Calculated properties

Task: estimate the WC result for BaPdSi3 [I4mm].
Answer: density of states within about 0.2 eV of the Fermi level 0.383 states/eV per atom

Task: estimate the GGA-PBEsol result for PtCoO2 [R-3m].
Answer: density of states within about 0.2 eV of the Fermi level 0.165 states/eV per atom, mean Fermi velocity 6.289 10⁵ m/s, shear modulus (Hill average) 107.2 GPa, Young's modulus (Hill average) 283.8 GPa, elastic constant C11 378.3 GPa and elastic constant C12 173.8 GPa